First-principles data

transition-state theory on rev-vdW-DF2//r2SCAN+rVV10 run on a-InGaZnO₄ with a surface OH coverage of 6.9 per nm², tetrakis(tert-butoxo)hafnium adsorbed, 2.33 nm² surface unit cell, gas-phase pressure of 10 Pa (remark: not checked against measurements; includes a rearrangement of the surface; one patch of a glass that a learned potential made; the adsorbed molecule has a nearly broken bond; the slab has a lower form) finished: lg θ_eq for molecular adsorption at 250 °C, with no reactions considered = 0.0
transition-state theory on r2SCAN+rVV10 run on bare TiN(100) slab, RuO4 adsorbed on a full inhibitor layer of octylphosphonic acid (bound by OctPO3H2 → PC8H18O3* + ½ H2; 5.0 per nm²), less one molecule per cell,, 1.78 nm² surface unit cell, gas-phase pressure of 10 Pa (remark: not checked against measurements; its electronic state is in doubt; with estimated vibrations) finished: lg θ_eq for molecular adsorption at 250 °C, with no reactions considered = 0.0
transition-state theory on optB88-vdW//r2SCAN+rVV10 run on Si(100)-(2×1), with one H on each dimer atom, carrying the product of Mo(MeCp)(CO)2(NO) → Mo(MeCp)(CO)(NO)* + CO, H2 adsorbed, 1.18 nm² surface unit cell, gas-phase pressure of 10 Pa (remark: not checked against measurements) finished: lg θ_eq for molecular adsorption at 250 °C, with no reactions considered = -6.6
transition-state theory on optB88-vdW//r2SCAN+rVV10 run on a-Ta₂O₅:OH (4.7 per nm²) with Mo(cht)(CO)₂* from the Mo(cht)(CO)₃ → Mo(cht)(CO)₂* + CO step, H2 adsorbed, 1.27 nm² surface unit cell, gas-phase pressure of 10 Pa (remark: not checked against measurements; one patch of a glass that a learned potential made; the slab has a lower form) finished: lg θ_eq for molecular adsorption at 250 °C, with no reactions considered = -8.5
transition-state theory on rev-vdW-DF2//r2SCAN+rVV10 run on a-HfO₂ with a surface OH coverage of 6.7 per nm², tris(acetylacetonato)ruthenium adsorbed, 2.39 nm² surface unit cell, gas-phase pressure of 10 Pa (remark: not checked against measurements; one patch of a glass that a learned potential made) finished: lg θ_eq for molecular adsorption at 250 °C, with no reactions considered = -6.3
transition-state theory on rev-vdW-DF2//r2SCAN+rVV10 run on Cl/NH-terminated β-Si₃N₄(0001) (6.0 Cl nm⁻², 6.0 NH nm⁻²), bis(ethylcyclopentadienyl)ruthenium adsorbed, 1.50 nm² surface unit cell, gas-phase pressure of 10 Pa (remark: not checked against measurements) finished: lg θ_eq for molecular adsorption at 250 °C, with no reactions considered = -8.9
transition-state theory on HSE06-D3(BJ)//r2SCAN+rVV10 run on Si₀.₅Ge₀.₅(100) with Si-OH and Ge-H on every dimer, zigzagging between the two sides of the row, HfCl4 adsorbed on a full inhibitor layer of (dimethylamino)trimethylsilane (bound by SiMe3(NMe2) + H* → SiC3H9* + C2H7N; 3.3 per nm²), less one molecule per cell,, 1.22 nm² surface unit cell, gas-phase pressure of 10 Pa (remark: not checked against measurements; one random arrangement of the alloy; with estimated vibrations) finished: lg θ_eq for molecular adsorption at 250 °C, with no reactions considered = -1.6
transition-state theory on HSE06-D3(BJ)//r2SCAN+rVV10 run on amorphous WO3 with 4.1 OH per nm² (a model of tungsten's native oxide), (1-ethyl-1,4-cyclohexadiene)(ethylbenzene)ruthenium adsorbed, 1.46 nm² cell, gas at 10 Pa (remark: not checked against measurements; an electron probably moves on adsorption; crowded by its periodic images; its electronic state is in doubt; one patch of a glass that a learned potential made; the adsorbed molecule is an ion) finished: lg θ_eq for molecular adsorption at 250 °C, with no reactions considered = -3.9
transition-state theory on r2SCAN+rVV10 run on bare Mo(110) surface, MoCl5 adsorbed on a full inhibitor layer of phenylphosphonic acid (bound by PhPO3H2 → PC6H6O3* + ½ H2; 2.0 per nm²), 1.54 nm² surface unit cell, gas-phase pressure of 10 Pa (remark: not checked against measurements; each molecule is taken to wait as the bound ion; the adsorbed precursor is ionized, so this holds only at about one per cell; with estimated vibrations) finished: lg θ_eq for molecular adsorption at 400 °C, with no reactions considered = 0.0
transition-state theory on rev-vdW-DF2//r2SCAN+rVV10 run on a-SiO₂ with a surface OH coverage of 4.1 per nm², MoO2Cl2 adsorbed on a full inhibitor layer of (dimethylamino)dimethyl(3,3,3-trifluoropropyl)silane (bound by SiMe2(C2H4CF3)(NMe2) + H* → SiC5H10F3* + C2H7N; 2.1 per nm²), less one molecule per cell,, 1.45 nm² surface unit cell, gas-phase pressure of 10 Pa (remark: not checked against measurements; one patch of a glass that a learned potential made; the slab has a lower form; with estimated vibrations) finished: lg θ_eq for molecular adsorption at 400 °C, with no reactions considered = -10.0
transition-state theory on optB88-vdW//r2SCAN+rVV10 run on bare Cu(111) surface, (1,3-cyclohexadiene)(methylcyclopentadienyl)iridium adsorbed on a full inhibitor layer of aniline (bound by aniline → C6H6N* + ½ H2; 5.4 per nm²), less one molecule per cell,, 1.48 nm² surface unit cell, gas-phase pressure of 10 Pa (remark: not checked against measurements; with estimated vibrations) finished: lg θ_eq for molecular adsorption at 250 °C, with no reactions considered = -7.6
transition-state theory on r2SCAN+rVV10 run on wurtzite CoO(0001) with 5.7 bridging OH per nm² (a model of cobalt's native oxide), carrying the product of O-H* + Mo(NtBu)2(NMe2)2 → O-Mo(NtBu)2(NMe2)* + HNMe2, H2 adsorbed, 1.40 nm² surface unit cell, gas-phase pressure of 10 Pa (remark: not checked against measurements; the reference surface relaxed to a lower form) finished: lg θ_eq for molecular adsorption at 250 °C, with no reactions considered = -7.3
transition-state theory on ωB97M-V//r2SCAN+rVV10 run on a-Al₂O₃ with a surface OH coverage of 7.2 per nm², Mo(CO)6 adsorbed on a full inhibitor layer of octylphosphonic acid (bound by OctPO3H2 → OctPO3H2*; 4.5 per nm²), less one molecule per cell,, 1.11 nm² surface unit cell, gas-phase pressure of 10 Pa (remark: not checked against measurements; one patch of a glass that a learned potential made; the reference layer relaxed to a lower form; the slab has a lower form; with estimated vibrations) finished: lg θ_eq for molecular adsorption at 250 °C, with no reactions considered = -6.7
transition-state theory on HSE06-D3(BJ)//r2SCAN+rVV10 run on model native oxide of Mo: a-MoO₃, 4.1 OH nm⁻², H2O adsorbed on a full inhibitor layer of butylphosphonic acid (bound by BuPO3H2 + OH* → PC4H10O3* + H2O; 3.4 per nm²), 1.46 nm² surface unit cell, gas-phase pressure of 10 Pa (remark: r2SCAN+rVV10 missed its lab check on layers' densities and losses; one patch of a glass that a learned potential made) finished: lg θ_eq for molecular adsorption at 250 °C, with no reactions considered = -7.7
transition-state theory on r2SCAN+rVV10 run on bare Ir(111), HfCl4 adsorbed on a full inhibitor layer of aniline (bound by aniline → aniline*; 1.3 per nm²), less one molecule per cell,, 1.59 nm² cell, gas at 10 Pa (remark: not checked against measurements; a better pose may have been missed; with estimated vibrations) finished: lg θ_eq for molecular adsorption at 250 °C, with no reactions considered = 0.0
transition-state theory on rev-vdW-DF2//r2SCAN+rVV10 run on bare Ru(0001) surface, bis(cyclopentadienyl)dimethylhafnium adsorbed on a full inhibitor layer of butanethiol (bound by BuSH → C4H9S* + ½ H2; 5.7 per nm²), less one molecule per cell,, 1.57 nm² surface unit cell, gas-phase pressure of 10 Pa (remark: not checked against measurements; with estimated vibrations) finished: lg θ_eq for molecular adsorption at 250 °C, with no reactions considered = -8.9